| Formula | Space group | System | Method | Remark | Surface energy [J/m²] |
|---|---|---|---|---|---|
| (010) monoclinic Ba₂CaIn₂Sb₄ surface | C2/m | 5.1 Å thin film | rev-vdW-DF2 | doubtful: it includes the strain energy of another functional's geometry | 0.63 |
| (0001) hexagonal Ga₃Bi surface | P6₃/mmc | 9.2 Å thin film | PET-OMat-S (machine-learned potential) | - | 0.33 |
| (101) tetragonal Ta₃WRu₂ surface | P4/mmm | 12.0 Å thin film | WC | doubtful: it includes the strain energy of another functional's geometry | 3.41 |
| Sc2In2GaN5 | Immm | (010) surface, 9.1 Å film | BEEF-vdW | doubtful: it includes the strain energy of another functional's geometry | 0.82 |
| (110) tetragonal RhCu₄Zn₅ surface | P4/mmm | 6.3 Å thin film | r2SCAN | doubtful: the cells may differ in a second way, such as a distortion that only some of them made, so their differences needn't come from the stated change | 1.40 |
| (112̄0) hexagonal TiCuAl surface | P6̄m2 | 4.2 Å thin film | HSE06 | doubtful: it includes the strain energy of another functional's geometry | 1.85 |
| (110) Heusler MnFe₂Al surface | - | 6.0 Å thin film | r2SCAN+rVV10 | not the ground state; doubtful: it includes the strain energy of another functional's geometry | 2.33 |
| Mg2PdSn2 | I41/amd | (001) surface, 14.7 Å film | PET-OMAD-S (machine-learned potential) | - | 0.70 |
| La2PtAs2 | P63/mmc | (10-10) surface, 15.0 Å film | PET-OMat-S (machine-learned potential) | - | 1.15 |
| (110) tetragonal IrNi₄Zn₅ surface | P4/mmm | 8.3 Å thin film | PBEsol | - | 1.76 |
| YCo2Ge2 | P4/nmm | (100) surface, 4.0 Å film | SG4 | - | 1.70 |
| (110) orthorhombic YAlO₃ surface | Pmc2₁ | 11.8 Å thin film | N12 | doubtful: it includes the strain energy of another functional's geometry | 1.40 |
| RbK2H2F | I4/mmm | (100) surface, 7.9 Å film | HSE06 | - | 0.31 |
| Hg3ZnS4 | Cm | (010) surface, 10.1 Å film | r2SCAN | - | 0.28 |
| (110) orthorhombic Zr₂Ru₃PdSi₃ surface | Amm2 | 7.1 Å thin film | MACE-MPA-0 (machine-learned potential) | - | 2.04 |
| V2MoO6 | P42/mnm | (100) surface, 4.7 Å film | PBEsol | - | 1.21 |